Q: What does harmonic transition-state theory on r2SCAN+rVV10//rev-vdW-DF2 give for the reaction Nb(N(CH3)2)2* → Nb(N(CH3)2)* + N(CH3)2* on Si-terminated NbSi2(10-12) (remark: the same calculation in rev-vdW-DF2 missed its lab check on barriers)?
A: The log10 k_fwd (s⁻¹) at 200 °C is 7.7, the log10 k_fwd (s⁻¹) at 300 °C is 8.9, the log10 k_fwd (s⁻¹) at 400 °C is 9.7 and the log10 of the backward rate constant in site⁻¹ s⁻¹ at 300 °C and unit coverages is 5.7.

Task: estimate the harmonic transition-state theory on rev-vdW-DF2 result for Ru(CH2CHCH2)* → Ru* + CH2CHCH2* on the Ru(0001) surface (remark: this method missed its lab check on barriers).
Answer: log10 k_fwd (s⁻¹) at 200 °C 8.4, log10 k_fwd (s⁻¹) at 300 °C 8.9, log10 k_fwd (s⁻¹) at 400 °C 9.3 and log10 of the backward rate constant in site⁻¹ s⁻¹ at 300 °C and unit coverages 8.4